DFT (r2SCAN) predicts that tin-119 Mössbauer spectra of Sn3Sc5P in P63/mcm has a δ(Sn) relative to CaSnO3 or SnO2 of 1.84 mm/s, a Mössbauer quadrupole splitting of tin of -1.14 mm/s, a V_zz at the Sn nucleus of 13.3 ×10²¹ V/m² and a Sn-site field-gradient asymmetry parameter of 0.49. r²SCAN+U gives Fe8LaSr7O24 in Pm-3m a logarithmic volume derivative of the magnetic moment of 0.19 and a bulk modulus of 169 GPa. DFT (r2SCAN) predicts that Ga3RuCo2Zr3 in P-62m has an absorptive part of the interband relative permittivity at 0.5 eV of 62, an absorptive part of the interband relative permittivity at 0.75 eV of 32, an absorptive part of the interband relative permittivity at 1 eV of 20, an absorptive part of the interband relative permittivity at 1.25 eV of 21, an absorptive part of the interband relative permittivity at 1.5 eV of 19 and an absorptive part of the interband relative permittivity at 2 eV of 25. DFT (r2SCAN) predicts that Ga3Zn3Ti in R-3m has a N(E_F) of 0.30 per eV per atom. DFT (r2SCAN) predicts that Bi2GaPd8 in C2/m has a 4d-projected electron count per Pd site in the occupied bands of 9.4, a band center ε_4d − E_F of occupied Pd states of -2.67 eV, a 4s-projected electron count per Ga site in the occupied bands of 1.2, a band center ε_4s − E_F of occupied Ga states of -7.14 eV, a 4p-projected electron count per Ga site in the occupied bands of 2.1 and a band center ε_4p − E_F of occupied Ga states of -3.62 eV. r²SCAN+U shifted to the HSE06 gap gives NbULi2O6 in P21/c a static refractive index n(0) of 2.15, an electronic contribution to the dielectric constant of 4.63, an index of refraction at 589 nm of 2.22, a long-wavelength Δn of 0.032, a birefringence value (Δn) at λ = 589 nm of 0.037 and a reciprocal dispersive power of 24. DFT (r2SCAN) predicts that Zn8Ir4Y in I4/mmm has a volume-normalised absorption cross-section of a small spherical particle in water over 400–700 nm of 22 μm²/μm³ and a volume-normalised absorption cross-section of a small spherical particle in water over 700–1350 nm of 6.2 μm²/μm³. GW (G₀W₀@r²SCAN) gives AlGaN2 in P3m1 a calculated bandgap energy of 4.7 eV. DFT (r2SCAN) predicts that Na2LuWO8P in Ibca has an energy spacing of the two uppermost valence bands of 0.00 eV. r²SCAN+rVV10 predicts that C24H26N4 in P-1 has a ⟨V_Bader⟩(C) of 11.1 Å3, a ⟨V_Bader⟩(H) of 6.3 Å3 and a ⟨V_Bader⟩(N) of 13.0 Å3. hybrid DFT (HSE06) gives TaFe3Ba3Si2O14 in P321 a calculated bandgap energy of 4.1 eV. DFT (r2SCAN) gives Ca4BiO(PO4)3 in P21/m a ρ of 4.16 g/cc.